Simulation summary

- Zr3BeB5 [P-62m], face: (0 0 1): r²SCAN surface energy of the most stable (001) termination 2.04 J/m2, WF of the (001) termination with the lowest surface energy 4.58 eV
- Ta2Cr3Ge [P63/mmc], face: (0 0 1): r²SCAN surface energy of the most stable (001) termination 1.93 J/m2, WF of the (001) termination with the lowest surface energy 3.98 eV